Mg5Sb in Cmmm, Sn substituting for Mg (site 2 of 3), 1 in 30 by HSE06 -> DOS near E$_{F}$ (about ±0.4 eV) 0.358 states/eV per atom
orthorhombic ZrNiSi$_{2}$ in Cmcm, Cu substituting for Ni (Cu$_{\mathrm{Ni}}$), on 1 of 8 sublattice sites by LDA -> DOS near E$_{F}$ (about ±0.4 eV) 0.282 states/eV per atom
hexagonal CaC$_{6}$ in P6$_{3}$/mmc, B substituting for C (B$_{\mathrm{C}}$), 8.33% B doping by HSE06 -> DOS near E$_{F}$ (about ±0.4 eV) 0.177 states/eV per atom
Nb2AlSb3 in P-4m2, neutral He interstitial, 24-atom cell by r2SCAN -> DOS near E$_{F}$ (about ±0.4 eV) 0.241 states/eV per atom
tetragonal Mo$_{6}$CoPt in P4/mmm, neutral vacant Co site (Va$_{\mathrm{Co}}$), 32 atoms per supercell by PBEsol -> DOS near E$_{F}$ (about ±0.4 eV) 0.996 states/eV per atom, degree of spin polarisation around E$_{F}$ -5.51 %, total magnetization of the cell 1.758 μ_B, maximum site-projected spin moment 0.613 μ_B
Y5SiTe5 in C2/m by PBEsol -> DOS near E$_{F}$ (about ±0.4 eV) 0.236 states/eV per atom
ScZrP2 in P4/mmm, B substituting for P (next to 2 Sc and 4 Zr), 1 in 16 by r²SCAN+SOC -> DOS near E$_{F}$ (about ±0.4 eV) 0.286 states/eV per atom
trigonal PtTiAl$_{3}$ in P3m1 by WC -> DOS near E$_{F}$ (about ±0.4 eV) 0.648 states/eV per atom